Q: What does r2SCAN+rVV10 give for glassy Ga₀.₇₈Sn₀.₂₂O₁.₆₁ (remark: a learned potential made the glass)?
A: The density is 5.609 g/cm^3, the elastic modulus is 123.074 GPa, the mean coordination of the cations is 4.874, the average bond length is 1.940 Å and the formation energy E_f is -1.928 eV per atom.